{"compound": "Fe2SnSi", "space_group": "P-6m2", "method": "GGA-PBEsol", "density of states within about 0.4 eV of the Fermi energy [states/eV per atom]": 0.910, "spin polarization near the Fermi level [%]": -58.51, "max. atomic spin moment m_s [Bohr magnetons]": 1.154}
{"compound": "Cu2V3S6Te", "space_group": "P-62m", "method": "vdW-DF-cx", "density of states within about 0.4 eV of the Fermi energy [states/eV per atom]": 0.463}
{"compound": "Al2B2N3Sb", "space_group": "P3m1", "method": "TPSS", "density of states within about 0.4 eV of the Fermi energy [states/eV per atom]": 0.104}
{"compound": "Co4NiSi10", "space_group": "Immm", "system": "+1.6% equibiaxial strain in (001), other strain components zero", "method": "LDA", "density of states within about 0.4 eV of the Fermi energy [states/eV per atom]": 0.316}
{"compound": "HfZr2NbO8", "space_group": "R-3m", "method": "AM05", "remark": "doubtful", "density of states within about 0.4 eV of the Fermi energy [states/eV per atom]": 0.316}
{"compound": "ordered Si1.5Ge0.5C", "space_group": "P3m1", "system": "P = 6 GPa", "method": "r²SCAN", "density of states within about 0.4 eV of the Fermi energy [states/eV per atom]": 0.168}
{"compound": "Mo3ReS5Se3", "space_group": "P3m1", "method": "GGA-PBE", "density of states within about 0.4 eV of the Fermi energy [states/eV per atom]": 0.245, "spin polarization near the Fermi level [%]": 22.18, "max. atomic spin moment m_s [Bohr magnetons]": 0.481}
{"compound": "HfZrCN", "space_group": "Cm", "system": "under uniaxial strain of +1.6% in the [100] direction", "method": "vdW-DF-cx", "density of states within about 0.4 eV of the Fermi energy [states/eV per atom]": 0.232}